DFT results

formula & symmetry & functional & positron lifetime in the perfect crystal [ps] \\
\hline
D88 Ti5Si3 & - & two-component LDA & 161 \\
GdLu2Cd3 & P4/mmm & two-component LDA & 180 \\